We ran DFT (PBEsol) on ordered Sc0.5In0.5N (P-4m2) (-0.5% biaxial strain in the (001) plane) and found that its bulk modulus is 143 GPa.
When ordered CdSe0.75S0.25 (Cm) is calculated with PET-OMAD-S (machine-learned potential), the bulk modulus is 53 GPa.
We ran DFT-LDA on cadmium(II) chloride (Pnnm) and found that its bulk modulus is 45 GPa.
We ran PET-OMAD-S (machine-learned potential) on K3AgCl4 (Pm-3m) and found that its bulk modulus is 27 GPa.
We ran PET-OMAD-S (machine-learned potential) on AlCu (R-3m) and found that its bulk modulus is 120 GPa.
When delafossite copper scandium oxide (R-3m) is calculated with DFT-LDA, the bulk modulus is 163 GPa.
When Al3P2As (Imm2) is calculated with DFT (PBEsol), the bulk modulus is 82 GPa.
In the lab, AgBr (Fm-3m) shows a bulk modulus of 40.5 GPa (rock salt, single crystal, 300 K, adiabatic, from single-crystal elastic constants, ultrasonic pulse). When rock-salt silver(I) bromide (Fm-3m) is calculated with DFT (PBEsol), the bulk modulus is 52 GPa.
We ran PET-OMAD-S (machine-learned potential) on Li2PtIn (F-43m) and found that its bulk modulus is 78 GPa.
When ordered Ga0.25Al0.75N (P-4m2) is calculated with PET-OMAD-S (machine-learned potential), the bulk modulus is 191 GPa.
We ran r2SCAN meta-GGA on LaMg2Ge2 (P-3m1) and found that its bulk modulus is 58 GPa.
When TiMoN2 (Imm2) (-1.6% biaxial strain in the (001) plane) is calculated with DFT (PBEsol), the bulk modulus is 379 GPa.